| Compound | Symmetry | System | Functional | Remark | Result | experimental value |
|---|---|---|---|---|---|---|
| the reaction Ru(C6H6)* → Ru* + C6H6* on Ru(10-11) | - | - | RPBE//rev-vdW-DF2 | an earlier saddle may be higher | intrinsic activation energy of the surface step, from the adsorbed reactant 0.16 eV | - |
| half-monolayer (2×1) phase of O in triply coordinated sites on Mo(110) | - | surface Mo atom (bonded to O and 10 Mo, and to Cl of the adsorbate; 1.1 Å below the adsorbate-free surface's top heavy atom; one of 3 alike) beside intact adsorbed TiCl4, coverage 0.89 per nm² | r²SCAN ΔSCF on r²SCAN+rVV10 geometries | its lab check passed, but had no case like this; partly dissociated, with a bond stretched by over 18%; at best metastable, as a reacted form is lower | Mo 3d5/2 binding energy (referenced to the Fermi level, calibrated to one measured line) 228.08 eV; binding energy offset of the molybdenum 3d5/2 photoemission peak from the substrate's own peak 0.19 eV; initial-state component of the Mo 3d5/2 binding energy shift with respect to the substrate line 0.35 eV; final-state (screening) contribution to the Mo 3d5/2 binding energy shift from the substrate line -0.16 eV | - |
| Si(100)-(2×1) with two Cl per dimer, one on each dimer atom | - | HfCl4 adsorbed, 1.18 nm² cell, gas at 10 Pa | transition-state theory on HSE06-D3(BJ)//r²SCAN+rVV10 | not checked against measurements | base-10 logarithm of the equilibrium fractional coverage of the intact adsorbate at 250 °C, without reactions -8.8 | - |
| gas-phase reaction LaMe3 + NH3 → LaMe2(NH2) + CH4 | - | - | ωB97M(2)//PBE0-D3(BJ) | not checked against measurements | 298 K reaction enthalpy -122.5 kJ/mol | - |
| non-crystalline In–Ga–Zn oxide with [In]:[Ga]:[Zn] = 1:3:6 | - | O atom (bonded to 1 Ga and 3 Zn; 3.61 Å from the defect) at an O vacancy holding one H (charge -1; as H on metal; the missing O was bonded to 1 Ga and 2 Zn; nearest metals Ga at 1.5 Å, Zn at 1.7 Å, Zn at 1.8 Å, Zn at 2.7 Å and Ga at 3.3 Å) | LAK on r²SCAN geometries | such values missed their lab check; a learned potential made the glass; metals trap two of the electrons, and in HSE06 such forms are almost never as stable as charge +1; the sign means little, as η is near 1 | ¹⁷O NMR quadrupolar coupling parameter C_Q 1.22 MHz | - |
| gaseous BiBr2 | - | name: bismuth dibromide | ωB97M-V without VV10//ωB97X-D3(BJ) | - | dipole moment 3.27 D | - |
| nickel monosilicide(101) surface | Pnma | outer planes as cut: Ni/Ni/Si/Si at depths of 0.0/0.1/0.2/0.8 Å, axes: 5.2 × 3.4 × 5.6 Å | optB88-vdW//rev-vdW-DF2 | not checked against measurements | work function φ 4.98 eV | NiSi (Pnma): work function 4.82 eV |
| O-vacancy defect in a-In-Ga-Zn-O of metal composition In:Ga:Zn = 3:1:2 (atomic) | - | mean over 3 sites with 3 In around the O site, Fermi level at the conduction band minimum, against ½O2 | hybrid DFT (HSE06) | a learned potential made the glass; not checked against measurements; some of its traps are shallow in r2SCAN, and may ionise in a larger cell | E_form, charge state 0 3.43 eV | - |
| amorphous-phase InGaZnO₄ | - | O atom (bonded to 1 Ga and 2 Zn at 1.79 to 2.05 Å), defect-free, quenched sample 3 | HSE06 on r²SCAN geometries | such values missed their lab check; a learned potential made the glass; the sign means little, as η is near 1 | ¹⁷O NMR quadrupolar coupling parameter C_Q 4.56 MHz | - |
| anatase TiO₂ co-doped with 1 La and 1 V on Ti sites per 8 formula units | - | lowest arrangement found, stress-free, space group P1, the ideal anatase cell's axes a ≤ b | DFT (PBEsol) | the same calculation in r2SCAN+rVV10 missed its lab check; functionals give different space groups; the cell is polar, so this may be a frozen ferroelectric's response | ω_soft (E ∥ a) 289 1/cm; soft-mode frequency along the b axis 29 1/cm; ω_soft (E ∥ c) 204 1/cm; a-axis soft-mode contribution normalized to the a-axis ionic dielectric constant 0.16; soft-mode share of the b-axis lattice permittivity 0.89; fractional soft-mode contribution to ε_ion along c 0.15 | - |
| CH₃COOH + Si(OH)₃(OSiH₃) → Si(OH)₃(OC(O)(CH₃)) + SiH₃(OH) in water | - | undissociated molecules at 1 mol/L in pure water, no explicit solvent | PBE0-D3(BJ)/SMD//B3LYP-D4 | checked against only a few measurements | Δ_rG(25 °C) 29.9 kJ/mol | - |
| dissociative ionization of gaseous RuH(CO) to RuH⁺ + CO + 2e⁻ by electron impact | - | - | CCSD(T)//ωB97X-D3(BJ) | not checked against measurements; a large triples correction; a ground state's spin is unsure | thermochemical reaction threshold ΔE(0 K) 10.32 eV | - |